DFT-r2SCAN gives InBiS₂ (R3̄m, #166) ((0001) in-plane biaxial strain of +2.4%) a DOS near E_F (about ±0.2 eV) of 0.144 states/eV per atom, a strain energy of 10.37 meV per atom and a ⟨σ_∥⟩ (tension positive) of 2.616 GPa.
DFT-r2SCAN gives Sc4InC2Pb (P-6m2) a DOS near E_F (about ±0.2 eV) of 0.330 states/eV per atom, a Hill-averaged shear modulus G_H of 61.70 GPa, a VRH-averaged elastic modulus E of 151.5 GPa, an elastic modulus C11 of 190.9 GPa, an elastic modulus C12 of 62.00 GPa and an elastic modulus C13 of 37.53 GPa.